monoclinic In7SbSi8O28 (C2) (wavelength: 345, thickness: 1000, diameter: 30, bias: 2, gap: own, bands: semilocal) was studied in AMSET (on r²SCAN's bands), where its electron mobility in the photodiode equals 21.8 cm² V⁻¹ s⁻¹ and its hole drift mobility in the photodiode equals 0.4 cm² V⁻¹ s⁻¹.